Crystal; Space group; System; Theory; Remark; Result
4H-carborundum; -; pair made of an aluminum substitutional on silicon and a chlorine substitutional on carbon (Al_Si–Cl_C), 4H, q = 0, Si site (4 × C at 1.89–1.90 Å) + C site (4 × Si at 1.88–1.90 Å); DFT (r2SCAN); "such values missed their lab check; the frozen core may make Si's shifts 10 to 20% too large"; "initial-state Si 2p BE shift vs. the perfect crystal (avg. of 2 atoms, 2.8 Å from defect center) 0.98 eV; initial-state Si 2p core-level binding-energy shift relative to the perfect crystal (single atom 3.2 Å from the defect center, lower value of the 2 inequivalent sites at that distance) -0.62 eV; initial-state ΔE_B(Si 2p) w.r.t. perfect crystal (one atom at r = 3.2 Å from defect center, higher-valued of 2 site types at this r) -0.13 eV; initial-state Si 2p BE shift vs. the perfect crystal (avg. of 3 atoms, 3.8 Å from defect center) 0.00 eV"
diamond cubic Si; Fd-3m; Ga on Si's site next to Pt on Si's site, charge -1; DFT (r2SCAN); "such values missed their lab check; the ground state's spin is unsure; one k-point can split like atoms by about 0.3 eV; the frozen core may make Si's shifts 10 to 20% too large"; "initial-state Si 2p core-level binding-energy shift relative to the perfect crystal (single atom 2.8 Å from the defect center, lower value of the 2 inequivalent sites at that distance) -0.18 eV; initial-state ΔE_B(Si 2p) w.r.t. perfect crystal (one atom at r = 2.8 Å from defect center, higher-valued of 2 site types at this r) -0.11 eV; initial-state Si 2p core-level binding-energy shift relative to the perfect crystal (single atom 3.0 Å from the defect center, lower value of the 2 inequivalent sites at that distance) -0.88 eV; initial-state ΔE_B(Si 2p) w.r.t. perfect crystal (avg. of 2 atoms at r = 3.0 Å from defect center, higher-valued of 2 site types at this r) -0.52 eV; Si 2p XPS binding energy shift from the pristine host (initial-state approximation, one atom 3.1 Å away from the defect center) -0.66 eV; initial-state Si 2p BE shift vs. the perfect crystal (avg. of 2 atoms, 3.9 Å from defect center) -0.18 eV"